DFT results

Sn2HfTe4SSe, 2D sheet by r2SCAN (remark: doubtful: it includes the strain energy of another functional's geometry) -> alloy formation energy referenced to the corresponding HfSn2S5Se and HfSn2Te5Se sheets 35.73 meV/atom